* Si(111) terminated with one H per outermost Si atom, etch step (*Si)SiF3 + HCl(g) → *SiH + SiClF3(g) (HCl breaking the last Si-Si back bond; once the site has reacted with 2 HF), 1.15 nm² cell: r2SCAN+rVV10 (remark: not checked against measurements) pre-reaction adsorption energy, negative for a bound state -0.19 eV, reaction energy from the separated reactants to the separated products, at the best site found -1.17 eV